formula, space group, case, measured, method, remark, result
trigonal ordered Cd₀.₅Hg₀.₅Se₀.₂₅Te₀.₇₅, #156, "(112̄0)-oriented surface, 6.8 Å thick layer", -, AM05, doubtful: it includes the strain energy of another functional's geometry, surface energy per unit area 0.17 J m-2
rhombohedral TiNbCN, #160, -, -, vdW-DF-C09, doubtful: it includes the strain energy of another functional's geometry, enthalpy of formation -1.40 eV/atom
monoclinic ordered Ge₁.₅Sn₁.₅N₄, #6, -, -, mBJ, -, calculated VBM–CBM gap 1.87 eV
B1 TiC, -, "(001)-oriented surface, 12.9 Å thick layer", TiC (Fm-3m): mean surface energy = 1.19 J/m² (face), DFT-PBE, -, surface energy per unit area 1.62 J m-2
IrSbS, Pmn21, "Se substituting for S, 1 in 8", -, DFT (LDA), -, ΔE_sub 0.37 eV
cubic Nb₆AlAu, #200, -, -, PET-MAD-S 1.6 (machine-learned potential), -, GH 48.94 GPa; VRH-averaged elastic modulus E 132.0 GPa; highest Γ-point phonon frequency of the simulation cell 275.4 cm-1
orthorhombic ordered AlP₀.₂₅As₀.₇₅, #38, "Cuᵢ⁰ defect, supercell size: 32 atoms", -, DFT-PBE, -, maximum atomic displacement in the host lattice 0.084 Å
zinc-blende AlP, #216, "(110)-oriented surface, 3.9 Å thick layer", -, DFT-PBEsol, -, ionization potential (IP) 6.05 eV
baddeleyite-type HfO₂, -, "(010)-oriented surface, 7.8 Å thick layer", HfO2 (phase not stated): electron affinity = 2.7 eV, SCAN, -, electron affinity χ 1.65 eV
BiPd, P63/mmc, "(10-10) surface, 11.1 Å film", -, PET-MAD-S 1.6 (machine-learned potential), -, surface energy per unit area 0.68 J m-2
CaNiPI, R3m, "sheet, 2 layers", -, DFT-PBE, doubtful, work function Φ 5.33 eV
trigonal TiSnSe, #156, "(112̄0)-oriented surface, 5.0 Å thick layer", -, DFT (LDA), doubtful: it includes the strain energy of another functional's geometry, surface energy per unit area 0.91 J m-2
trigonal ordered PtSe₁.₅Te₀.₅, #156, -, -, optB88-vdW, -, density of states N(E) averaged over approximately EF ± 0.4 eV 0.325 states/eV per atom
K2BiNbO6, Fm-3m, -, -, DFT-PBEsol, -, enthalpy of formation -1.90 eV/atom
tetragonal Co₂ZrSi₂, #139, -, -, DFT-PBEsol, -, V/N 13.2 Å3/atom
triclinic SrFe₂P₄O₁₄, #2, "Ti_Fe defect (site 2 of 2), 1 out of 4", -, DFT-PBE, not the ground state, total spin magnetic moment of the cell 14 Bohr magnetons; maximum local spin moment 3.779 Bohr magnetons